| compound | symmetry | system | functional | remark | result |
|---|---|---|---|---|---|
| added La atom in a-Na₂Si₂O₅ | - | charge +3, mean over cells | r²SCAN | a learned potential made the glass | Bader charge of La in the initial state of the migration 2.24 e; M_tot at the migration IS 0.0 Bohr magnetons; closest-atom distance from La at the starting site for migration 2.37 Å; distortion energy of the amorphous matrix in the initial state of migration 6.43 eV |
| cubic titanium(III) nitride (TiN) | Fm3̄m | vacancy-mediated La diffusion, on Ti's site, paired with a vacancy of Ti | r²SCAN | - | QTAIM charge of La in the ground-state configuration 1.60 e; m_La, lowest-energy state 0 Bohr magnetons; ground-state relaxation volume 14.2 Å^3; shortest La–N interatomic distance in the most stable configuration 2.27 Å |
| tetragonal Ti₂CN | I4₁/amd | La_Ti defect, an ordered alloy | r²SCAN | - | La Bader charge 1.51 e; μ(La) 0 Bohr magnetons; V_rel 18.3 Å^3; shortest La-N interatomic distance 2.31 Å; shortest La-C interatomic distance 2.34 Å |
| added La atom in a-Ni₆₀Nb₄₀ | - | relaxed from the largest voids, mean over sites | r²SCAN | a learned potential made the glass | QB(La) at the TS of the lowest-Ea hop 0.94 e; atoms-in-molecules (AIM) volume of La at the saddle of the easiest diffusion jump 19.0 Å^3; atomic magnetic moment of La at the saddle of the minimum-barrier hop 0 Bohr magnetons; closest-atom distance from La at the transition state of the lowest-barrier diffusion hop 2.47 Å |